Computed values

We ran transition-state theory on HSE06-D3(BJ)//r2SCAN+rVV10 on the reaction SiH2Cl* → SiH2* + Cl* (decomposition of an adsorbed fragment; the group's Cl moves to a surface Si atom that is three or more bonds from its site, and its Si atom bonds to a surface Ge atom that is two bonds from its site) at the two atoms of one dimer (Si-SiH2Cl and Si-Cl) on otherwise clean Si₀.₅Ge₀.₅(001)-(2×1) strained to the Si lattice constant (−2.0%) (2.36 nm² surface cell) (remark: r2SCAN+rVV10 missed its lab check on barriers; a state with two lone dangling bonds may have a lower, spin-polarized form; one random arrangement of the alloy; the reference surface relaxed to a lower form) and found that its log k (base 10, s⁻¹), 400 °C is 5.3, its log k (base 10, s⁻¹), 600 °C is 6.9, its log k (base 10, s⁻¹), 800 °C is 7.8 and its log k (base 10, s⁻¹), 1000 °C is 8.5.
We ran transition-state theory on HSE06-D3(BJ)//r2SCAN+rVV10 with a ωB97M-V cluster correction on the etch step (*O)2SiCl2 + HCl(g) + H2O(g) → (*O)SiCl3 + *OH + H2O(g) (HCl breaking the Si-O back bond, with H2O as the proton's relay; once the site has reacted with 1 HCl) on amorphous SiO2 with 4.1 OH per nm² (at the Si that starts bonded to O at 1.60, O at 1.61, Cl at 2.02 and Cl at 2.04 Å, whose 1.61 Å bond breaks, 1.45 nm² cell) (remark: r2SCAN+rVV10 missed its lab check on barriers; one patch of a glass that a learned potential made; one site of one small amorphous model; the products lie above the transition state; the surface is metastable, as it has a lower form) and found that its log₁₀ of the surface reaction rate constant k (s⁻¹) from the adsorbed state at 25 °C is -5.9, its log₁₀ of the surface reaction rate constant k (s⁻¹) from the adsorbed state at 250 °C is 1.6 and its log₁₀ of the surface reaction rate constant k (s⁻¹) from the adsorbed state at 600 °C is 5.6.
When the reaction Hf(NMe2)4 → Hf(NMe2)3* + NMe2* (dissociative adsorption) on bare anatase TiO₂ (101) slab (1.16 nm² surface cell) is calculated with transition-state theory on r2SCAN+rVV10 (remark: this method missed its lab check on barriers; a higher saddle may lie on the way; a lower path may exist; crowded by its periodic images), the log10 k (s⁻¹) for barrier crossing from the adsorbed state, 100 °C is 2.8, the log10 k (s⁻¹) for barrier crossing from the adsorbed state, 200 °C is 4.9, the log10 k (s⁻¹) for barrier crossing from the adsorbed state, 300 °C is 6.3 and the log10 k (s⁻¹) for barrier crossing from the adsorbed state, 400 °C is 7.3.
We ran transition-state theory on r2SCAN+rVV10 on the reaction H* + H* → H2(g) (recombinative desorption) at two bonded surface atoms (Ga-H and N-H) on otherwise clean GaN(10-10), with one Al atom in the nearest like top site that isn't bonded to the site (1.32 nm² surface cell) (remark: this method missed its lab check on barriers) and found that its log k (base 10, s⁻¹), 700 °C is 1.2, its log k (base 10, s⁻¹), 900 °C is 3.3 and its log k (base 10, s⁻¹), 1100 °C is 4.8.
We ran transition-state theory on r2SCAN+rVV10 on the reaction AlMe* → Al* + Me* (further dissociation; following AlMe3 → AlMe2* + Me* and then AlMe2* → AlMe* + Me*; the grafted Al is bonded to four Mo of the surface) on pristine Mo(110) surface (1.12 nm² surface cell) (remark: not checked against measurements) and found that its log k (base 10, s⁻¹), 100 °C is 1.8, its log k (base 10, s⁻¹), 200 °C is 3.9, its log k (base 10, s⁻¹), 300 °C is 5.2 and its log k (base 10, s⁻¹), 400 °C is 6.2.
We ran transition-state theory on r2SCAN+rVV10 on the reaction AsH2* + H* → AsH* + H2(g) (elimination from an adsorbed fragment; the group's H leaves with the other site's H) at neighbouring atoms of two dimers in one row (Si-AsH2 and Si-H) on otherwise H-passivated Si(001)-2×1 surface (2.36 nm² surface cell) (remark: not checked against measurements; a spin crossing wasn't calculated; its electronic state is in doubt; the saddle may be that of another motion) and found that its log k (base 10, s⁻¹), 400 °C is -1.1, its log k (base 10, s⁻¹), 600 °C is 2.5, its log k (base 10, s⁻¹), 800 °C is 4.8 and its log k (base 10, s⁻¹), 1000 °C is 6.3.
We ran transition-state theory on r2SCAN+rVV10 on the reaction O-H* + TiCl4 → O-TiCl3* + HCl (first ligand exchange) on hydroxyl-covered β-Ga₂O₃(010) surface bearing 5.8 terminal and 5.8 bridging OH groups nm⁻² (1.37 nm² surface cell) (remark: this method missed its lab check on barriers; other bonds change too; the products lie above the transition state) and found that its log10 of the rate constant in s⁻¹ from an intermediate at 100 °C is 5.7, its log10 of the rate constant in s⁻¹ from an intermediate at 200 °C is 7.1, its log10 of the rate constant in s⁻¹ from an intermediate at 300 °C is 8.1 and its log10 of the rate constant in s⁻¹ from an intermediate at 400 °C is 8.7.
When the reaction HfCl3* → HfCl2* + Cl* (further dissociation; following HfCl4 → HfCl3* + Cl*; the grafted Hf is bonded to three O of the surface) on clean α-Al₂O₃(0001) surface (1.37 nm² surface cell) is calculated with transition-state theory on HSE06-D3(BJ)//r2SCAN+rVV10 (remark: not checked against measurements; a lower path may exist), the log10 of the rate constant in s⁻¹ from the start of the path at 100 °C is -22.9, the log10 of the rate constant in s⁻¹ from the start of the path at 200 °C is -15.3, the log10 of the rate constant in s⁻¹ from the start of the path at 300 °C is -10.4 and the log10 of the rate constant in s⁻¹ from the start of the path at 400 °C is -7.0.
We ran transition-state theory on HSE06-D3(BJ)//r2SCAN+rVV10 on the reaction H* + H* → H2(g) (recombinative desorption) at two bonded surface atoms (Ga-H and N-H) on otherwise bare GaN(101̄0) (1.32 nm² surface cell) (remark: r2SCAN+rVV10 missed its lab check on barriers) and found that its log k (base 10, s⁻¹), 700 °C is 0.9, its log k (base 10, s⁻¹), 900 °C is 3.1 and its log k (base 10, s⁻¹), 1100 °C is 4.6.
When the reaction Cl* + H* → HCl(g) (recombinative desorption) at neighbouring atoms of two dimers in one row (Si-Cl and Si-H) on otherwise hydrogen-terminated silicon (001)-(2×1) with one antimony atom just below the adsorption site (2.36 nm² surface cell) is calculated with transition-state theory on rev-vdW-DF2//r2SCAN+rVV10 (remark: r2SCAN+rVV10 missed its lab check on barriers; the products lie above the transition state), the log k (base 10, s⁻¹), 400 °C is 0.4, the log k (base 10, s⁻¹), 600 °C is 3.4, the log k (base 10, s⁻¹), 800 °C is 5.3 and the log k (base 10, s⁻¹), 1000 °C is 6.6.
When the reaction N-SiCl3* + N2H4 → N-SiCl2(NHNH2)* + HCl (co-reactant's ligand exchange; following N-H* + SiCl4 → N-SiCl3* + HCl; the grafted Si is bonded to one NH of the surface) on β-Si₃N₄(0001) terminated with 6.0 NH₂ and 6.0 NH groups per nm² (1.50 nm² surface cell) is calculated with transition-state theory on r2SCAN+rVV10 (remark: this method missed its lab check on barriers; the products lie above the transition state), the log10 k (s⁻¹) for barrier crossing from the adsorbed state, 300 °C is 7.5 and the log10 k (s⁻¹) for barrier crossing from the adsorbed state, 400 °C is 8.3.
When the reaction AlMe2* → AlMe* + Me* (further dissociation; following AlMe3 → AlMe2* + Me*; the grafted Al is bonded to two O of the surface) on bare amorphous InGaZnO4 (1.16 nm² surface cell) is calculated with transition-state theory on rev-vdW-DF2//r2SCAN+rVV10 (remark: not checked against measurements; one patch of a glass that a learned potential made), the log k (base 10, s⁻¹), 100 °C is 8.8, the log k (base 10, s⁻¹), 200 °C is 9.6, the log k (base 10, s⁻¹), 300 °C is 10.2 and the log k (base 10, s⁻¹), 400 °C is 10.6.
We ran transition-state theory on RPBE//r2SCAN+rVV10 on the reaction Bi (adatom) + Ge (top layer) → Bi (top layer) + Ge (adatom) (an adatom's exchange into the top layer) on clean Si(001)-(2×1) with its surface layer replaced by Ge (2.36 nm² surface cell) (remark: not checked against measurements) and found that its log k (base 10, s⁻¹), 400 °C is 6.9, its log k (base 10, s⁻¹), 600 °C is 8.2, its log k (base 10, s⁻¹), 800 °C is 9.1 and its log k (base 10, s⁻¹), 1000 °C is 9.7.
We ran transition-state theory on rev-vdW-DF2//r2SCAN+rVV10 on the ligand transfer F* + AlCl(CH3)2 → CH3* + AlFCl(CH3), which hands CH3 to a top Al atom (originally bonded to 4 F and 2 O) on AlOF in amorphous form (1.39 nm² surface cell) (remark: r2SCAN+rVV10 missed its lab check on barriers; a higher saddle may lie on the way; a lower path may exist; one site of one small amorphous model; other bonds change too; the barrier may be largely the molecule's release from another site; the products lie above the transition state; the starting site has a lower form) and found that its log10 k (k in s⁻¹) at 150 °C, starting from the adsorbed state is -14.6, its log10 k (k in s⁻¹) at 250 °C, starting from the adsorbed state is -9.6 and its log10 k (k in s⁻¹) at 350 °C, starting from the adsorbed state is -6.2.
When the reaction OH* + aniline → NHPh* + H2O (surface group's replacement) on bixbyite-structure In₂O₃(111) surface hydroxylated with 3.4 bridge-bonded OH per nm² (1.78 nm² surface cell) is calculated with transition-state theory on r2SCAN+rVV10 (remark: not checked against measurements; a higher saddle may lie on the way; the product isn't quite the equation's; the products lie above the transition state), the log10 k (s⁻¹) for barrier crossing from the adsorbed state, 100 °C is 3.4, the log10 k (s⁻¹) for barrier crossing from the adsorbed state, 200 °C is 5.4, the log10 k (s⁻¹) for barrier crossing from the adsorbed state, 300 °C is 6.7 and the log10 k (s⁻¹) for barrier crossing from the adsorbed state, 400 °C is 7.7.
When the reaction O-H* + AlEt3 → O-AlEt2* + C2H6 (first ligand exchange) on non-crystalline HfO₂ with 6.7 surface OH per nm² (1.19 nm² surface cell) is calculated with transition-state theory on r2SCAN+rVV10 (remark: this method missed its lab check on barriers; one patch of a glass that a learned potential made), the log10 k (s⁻¹) for barrier crossing from the adsorbed state, 100 °C is 7.2, the log10 k (s⁻¹) for barrier crossing from the adsorbed state, 200 °C is 8.2, the log10 k (s⁻¹) for barrier crossing from the adsorbed state, 300 °C is 8.9 and the log10 k (s⁻¹) for barrier crossing from the adsorbed state, 400 °C is 9.3.